Calculations on H2AlBr5 (space group P1) with SG4 (remark: doubtful: it includes the strain energy of another functional's geometry) yield a heat of formation of -0.71 eV per atom.
With HSE06 hybrid DFT, we obtain for CsVAs2 (space group Fd-3m) a heat of formation of -0.33 eV per atom.
Calculations on Y4Hf3ZrAs4 (space group C2/m) with optB88-vdW (remark: doubtful: it includes the strain energy of another functional's geometry) yield a heat of formation of -0.97 eV per atom.
Calculations on Pb2CdSnS4 (space group Pmm2) with GGA-PBEsol yield a heat of formation of -0.52 eV per atom.